Simulation summary

crystal & system & theory & remark & result \\
\hline
bare TiN(100) slab & reaction Ru(tmm)(CO)3 → Ru(tmm)(CO)2* + CO* (Ru(tmm)(CO)3 = tricarbonyl(trimethylenemethane)ruthenium) at a full inhibitor layer of dichlorodimethylsilane (bound by SiMe2Cl2 → SiC2H6Cl* + Cl*; 1.7 per nm²), 1.78 nm² slab cell, gas phase at 10 Pa & transition-state theory on rev-vdW-DF2//r2SCAN+rVV10 & not checked against measurements; a higher saddle may lie on the way; its electronic state is in doubt; no saddle was found; the product can fall back, so it assumes a further step that takes 1 s; the products lie above the transition state; with estimated vibrations & log10 of the net rate per site in s⁻¹ at 150 °C, ignoring competing reactions -13.9; log10 of the net rate per site in s⁻¹ at 250 °C, ignoring competing reactions -13.9; log10 of the net rate per site in s⁻¹ at 350 °C, ignoring competing reactions -13.8 \\
clean (111) facet of Cu & reaction [C2H3O2]* + HfCpCl3 → Cl* + [C2H3O2]Hf(C5H5)Cl2* (HfCpCl3 = trichloro(cyclopentadienyl)hafnium) at a full inhibitor layer of acetic acid (bound by AcOH → C2H3O2* + ½ H2; 6.7 per nm²), 1.48 nm² slab cell, gas phase at 10 Pa & transition-state theory on rev-vdW-DF2//r2SCAN+rVV10 & not checked against measurements; the product can fall back, so it assumes a further step that takes 1 s; with estimated vibrations & log10 of the net rate per site in s⁻¹ at 150 °C, ignoring competing reactions -10.8; log10 of the net rate per site in s⁻¹ at 250 °C, ignoring competing reactions -9.1; log10 of the net rate per site in s⁻¹ at 350 °C, ignoring competing reactions -9.1 \\
amorphous Al$_2$O$_3$ with 7.2×10¹⁴ OH/cm² & reaction O-H* + SiH2Cl2 → O-SiH2Cl* + HCl, 1.11 nm² slab cell, gas phase at 10 Pa & transition-state theory on ωB97M-V//r2SCAN+rVV10 & r2SCAN+rVV10 missed its lab check on sticking probabilities; a lower path may exist; an adduct forms first, over the path's highest saddle; includes a surface proton's move; one patch of a glass that a learned potential made; other bonds change too; the saddle covers only part of the step; the slab has a lower form & log10 of the net rate per site in s⁻¹ at 150 °C, ignoring competing reactions 3.9; log10 of the net rate per site in s⁻¹ at 250 °C, ignoring competing reactions 3.2; log10 of the net rate per site in s⁻¹ at 350 °C, ignoring competing reactions 2.6; log10 of the net rate per site in s⁻¹ at 450 °C, ignoring competing reactions 2.2 \\
β-Si3N4(0001) with 6.0 OH and 6.0 NH per nm², carrying the product of O-H* + Ru(PhEt)(Et-chd) → O-Ru(PhEt)(Et-chd·H)* & reaction Ru(PhEt)(Et-chd·H)* + H2 → RuH(PhEt)(Et-chd·H)* + H* (with that H on an atom that held the fragment), 1.50 nm² slab cell, gas phase at 10 Pa & transition-state theory on HSE06-D3(BJ)//r2SCAN+rVV10 & not checked against measurements; a by-product's leaving isn't counted; a lower path may exist; a product has no bond to the surface, and might desorb; other bonds change too; the product can fall back, so it assumes a further step that takes 1 s; the slab has a lower form; with estimated vibrations & log10 of the net rate per site in s⁻¹ at 150 °C, ignoring competing reactions -6.8; log10 of the net rate per site in s⁻¹ at 250 °C, ignoring competing reactions -4.9; log10 of the net rate per site in s⁻¹ at 350 °C, ignoring competing reactions -4.0; log10 of the net rate per site in s⁻¹ at 450 °C, ignoring competing reactions -4.8 \\
clean (110) facet of W & reaction C2H6Si* → CH3* + CH3Si* at a full inhibitor layer of dichlorodimethylsilane (bound by SiMe2Cl2 → SiC2H6* + 2 Cl*; 2.0 per nm²), 1.48 nm² of surface per supercell & transition-state theory on r2SCAN+rVV10 & this method missed its lab check on layers' densities and losses; faster ways of decomposing weren't searched; other bonds change too; the product can fall back, so it assumes a further step that takes 1 s; the products may lie far above their lowest places; with estimated vibrations & log10 of the net rate per site in s⁻¹ at 150 °C, ignoring competing reactions 1.7; log10 of the net rate per site in s⁻¹ at 250 °C, ignoring competing reactions 1.4; log10 of the net rate per site in s⁻¹ at 350 °C, ignoring competing reactions 1.1; log10 of the net rate per site in s⁻¹ at 450 °C, ignoring competing reactions 0.9 \\
clean (111) facet of Pt & reaction C6H15O3Si* + H2 → Si(nPr)(OMe)3 + H* at a full inhibitor layer of trimethoxy(propyl)silane (bound by Si(nPr)(OMe)3 → SiC6H15O3* + ½ H2; 1.8 per nm²), 1.67 nm² slab cell, gas phase at 10 Pa & transition-state theory on optB88-vdW//r2SCAN+rVV10 & r2SCAN+rVV10 missed its lab check on layers' densities and losses; the loss may only thin the layer; the saddle may be that of another motion & log10 of the net rate per site in s⁻¹ at 150 °C, ignoring competing reactions -0.3; log10 of the net rate per site in s⁻¹ at 250 °C, ignoring competing reactions 0.4; log10 of the net rate per site in s⁻¹ at 350 °C, ignoring competing reactions 0.9; log10 of the net rate per site in s⁻¹ at 450 °C, ignoring competing reactions 1.3 \\
clean (0001) facet of Ru & reaction C4H10N* → C4H9N + H* at a full inhibitor layer of butylamine (bound by BuNH2 → C4H10N* + ½ H2; 2.5 per nm²), 1.57 nm² of surface per supercell & transition-state theory on r2SCAN+rVV10 & this method missed its lab check on layers' densities and losses; faster ways of decomposing weren't searched; the loss may only thin the layer & log10 of the net rate per site in s⁻¹ at 150 °C, ignoring competing reactions -1.1; log10 of the net rate per site in s⁻¹ at 250 °C, ignoring competing reactions 2.8; log10 of the net rate per site in s⁻¹ at 350 °C, ignoring competing reactions 5.4; log10 of the net rate per site in s⁻¹ at 450 °C, ignoring competing reactions 7.3 \\
Si0.5Ge0.5(100), with OH on each dimer's Si and H on its Ge, on alternate sides of the row & reaction Ru(tmm)(CO)3 → Ru(tmm)(CO)2* + CO (Ru(tmm)(CO)3 = tricarbonyl(trimethylenemethane)ruthenium) at a full inhibitor layer of (dimethylamino)trimethylsilane (bound by SiMe3(NMe2) + H* → SiC3H9* + C2H7N; 3.3 per nm²), less one molecule per cell,, 1.22 nm² cell, gas at 10 Pa & transition-state theory on r2SCAN+rVV10 & not checked against measurements; a spectator ligand has slipped on or left its metal; from a constrained structure, not a true saddle; one random arrangement of the alloy; the constraint may raise the top; the true top may be higher; with estimated vibrations & log10 of the net rate per site in s⁻¹ at 150 °C, ignoring competing reactions -19.9; log10 of the net rate per site in s⁻¹ at 250 °C, ignoring competing reactions -16.4; log10 of the net rate per site in s⁻¹ at 350 °C, ignoring competing reactions -14.0 \\
non-crystalline HfO$_2$ (OH coverage 6.7 nm⁻²) carrying the O-Ru(dmpd)* fragment of O-H* + Ru(dmpd)2 → O-Ru(dmpd)* + Hdmpd & reaction Ru(dmpd)* + H2 → RuH(dmpd)* + H* (with that H on an atom that held the fragment), 1.19 nm² slab cell, gas phase at 10 Pa & transition-state theory on HSE06-D3(BJ)//r2SCAN+rVV10 & not checked against measurements; one patch of a glass that a learned potential made; the precursor's own reaction is doubtful; the product can fall back, so it assumes a further step that takes 1 s; the product is barely a minimum & log10 of the net rate per site in s⁻¹ at 150 °C, ignoring competing reactions -17.1; log10 of the net rate per site in s⁻¹ at 250 °C, ignoring competing reactions -15.9; log10 of the net rate per site in s⁻¹ at 350 °C, ignoring competing reactions -15.1; log10 of the net rate per site in s⁻¹ at 450 °C, ignoring competing reactions -14.5 \\
amorphous SiO$_2$ with 4.1×10¹⁴ OH/cm² & reaction C10H23Si* + H2O → C10H24OSi + H* at a full inhibitor layer of (dimethylamino)dimethyl(octyl)silane (bound by SiMe2(nOct)(NMe2) + H* → SiC10H23* + C2H7N; 2.8 per nm²), 1.45 nm² slab cell, gas phase at 10 Pa & transition-state theory on r2SCAN+rVV10 & this method missed its lab check on layers' densities and losses; one patch of a glass that a learned potential made; the reference surface relaxed to a lower form; the slab has a lower form & log10 of the net rate per site in s⁻¹ at 150 °C, ignoring competing reactions -9.9; log10 of the net rate per site in s⁻¹ at 250 °C, ignoring competing reactions -8.1; log10 of the net rate per site in s⁻¹ at 350 °C, ignoring competing reactions -6.9; log10 of the net rate per site in s⁻¹ at 450 °C, ignoring competing reactions -6.0 \\
wz-CoO(0001) with 5.7 bridging OH nm⁻², as a model of the native oxide on cobalt & reaction MoO2Cl2 → MoO2Cl* + Cl* at a full inhibitor layer of butylphosphonic acid (bound by BuPO3H2 → PC4H10O3* + H*; 2.8 per nm²), 1.40 nm² slab cell, gas phase at 10 Pa & transition-state theory on optB88-vdW//r2SCAN+rVV10 & not checked against measurements; the product can fall back, so it assumes a further step that takes 1 s; this method nearly closes the oxide's gap; with estimated vibrations & log10 of the net rate per site in s⁻¹ at 250 °C, ignoring competing reactions -4.8; log10 of the net rate per site in s⁻¹ at 400 °C, ignoring competing reactions -6.7; log10 of the net rate per site in s⁻¹ at 550 °C, ignoring competing reactions -7.8 \\
amorphous-like RuO$_2$ layer on Ru(0001) with 3.8 surface OH per nm² (modelling Ru's native oxide) & reaction O-H* + HfCp(OMe)3 → O-Hf(OMe)3* + CpH (HfCp(OMe)3 = (cyclopentadienyl)trimethoxohafnium), 1.57 nm² slab cell, gas phase at 10 Pa & transition-state theory on rev-vdW-DF2//r2SCAN+rVV10 & this method missed its lab check on sticking probabilities; includes a change of the surface's moments; includes a rearrangement of the surface; its electronic state is in doubt; one patch of a glass that a learned potential made; other bonds change too; with estimated vibrations & log10 of the net rate per site in s⁻¹ at 150 °C, ignoring competing reactions -2.9; log10 of the net rate per site in s⁻¹ at 250 °C, ignoring competing reactions -0.9; log10 of the net rate per site in s⁻¹ at 350 °C, ignoring competing reactions -1.8; log10 of the net rate per site in s⁻¹ at 450 °C, ignoring competing reactions -2.4 \\